formula  symmetry  case  theory  energy relative to the unstrained structure [meV atom⁻¹]  ⟨σ_∥⟩ (tension positive) [GPa]
Hf5Bi4  I4/m  -0.8% biaxial strain in the (001) plane  MACE-MPA-0 (machine-learned potential)  0.932  -0.730